{"compound": "cavoite (CaV3O7)", "method": "r2SCAN+U", "net moment [μB/atom]": 0.00}
{"compound": "SrPd2Be2", "space_group": "I4/mmm", "method": "r2SCAN meta-GGA", "net moment [μB/atom]": 0.00}
{"compound": "CaIn2Se4 (calcium indium selenide)", "space_group": "R-3m, #166", "method": "r2SCAN+rVV10", "net moment [μB/atom]": 0.00}
{"compound": "AlWO3F3", "space_group": "R3", "method": "r2SCAN meta-GGA", "net moment [μB/atom]": 0.00}